First-principles data

| formula | case | method | remark | minimum Ir–Ir bond length [Å] | d_max(Ir–Ir) [Å] | Ir–C(ads) bond length [Å] | Ir–Co(ads) bond length [Å] |
|---|---|---|---|---|---|---|---|
| bare (111)-oriented iridium surface | surface Ir atom (bonded to 9 Ir, and to C and Co of the adsorbate; 0.2 Å above the adsorbate-free surface's top heavy atom) beside reacted Co(CO)3(NO) (split into C2CoNO3 (on Ir) and CO (on Ir)), adsorbed at a surface density of 0.98 × 10¹⁴ per cm² | r2SCAN+rVV10 | other products may be lower | 2.68 | 2.84 | 1.99 | 2.56 |